Simulation summary

Crystal & Symmetry & Case & Theory & Remark & Result & measured \\
\hline
rhombohedral CaIn2PbBr6 & R3 & neutral In vacancy (site 2 of 2), 30-atom supercell & LAK & - & net spin moment of the cell 1 μB; largest spin moment on one atom 0.373 μB & - \\
rhombohedral Zr3TaS8 & R-3m & Bi at the Ta position, 1-in-4 replacement & optB88-vdW & - & substitution energy 2.46 eV & - \\
rhombohedral Sr2IrZn & R3m & - & r²SCAN & - & density of states within about 0.2 eV of the Fermi level 0.700 states/eV per atom; mean Fermi velocity 4.215 10⁵ m/s & - \\
orthorhombic WSnS3Se & Imm2 & (110)-oriented surface, 5.1-Å-thick slab & r²SCAN & - & mean distance to the nearest neighbour 2.368 Å; distance between the film's outermost nuclei 3.155 Å; shortest distance between two atoms 2.256 Å & - \\
trigonal Sr3CaAl8 & P3m1 & La at the Sr position (next to 12 Al and 4 Sr), 1-in-9 replacement & PET-MAD-S 1.6 (machine-learned potential) & - & substitution energy -0.86 eV & - \\
rhombohedral ScInTe2 & R3m & Bi at the Te position (site 1 of 2), 1-in-14 replacement & HSE & - & substitution energy 1.74 eV & - \\
rock-salt PbSe & - & Ta at the Pb position, 1-in-16 replacement & GGA-PBEsol & doubtful: the moment doesn't fit the electron count, so bands are partly filled on this k-mesh & calculated widest gap near the Fermi level 0.582 eV; calculated gap between filled and empty levels 0.000 eV & undoped PbSe (halite, Fm-3m): band gap = 0.27 eV \\
rhombohedral ScGa2CrO6 & R3 & - & HSE & - & calculated band gap 4.66 eV & - \\
tetragonal HfNbSn & I4/mmm & - & SevenNet-0 (machine-learned potential) & - & volume 21.5 Å³/atom & - \\
perovskite YTiO3 & Pnma & Cl at the O position (5-fold site), 1-in-24 replacement & r²SCAN & - & substitution energy 4.88 eV & - \\
C15 NbCo2 & - & - & r2SCAN+rVV10 & - & calculated band gap 0.00 eV & band gap = 0 eV (MgCu2 type, a metal, no gap) \\
rhombohedral In2Al3P4Sb & R3m & - & r²SCAN & - & volume 24.2 Å³/atom & - \\